First-principles data

Compound & System & Functional & Remark & ³¹P isotropic hyperfine interaction a_iso [MHz] & ³¹P anisotropic hyperfine coupling constant b (A∥ = a + 2b) [MHz] \\
\hline
cubic GaP & V_P, charge -2, spin 1/2, about C2 symmetry, nucleus: P with 4 Ga at 2.36 to 2.58 Å, 4.01 Å from the atom with the most spin, mean of 2 alike & r2SCAN on HSE06 geometries & this charge is never the stable one; rough, as it's sensitive to the k-mesh; the isotropic part lacks core polarization & 83.4 & 4.54 \\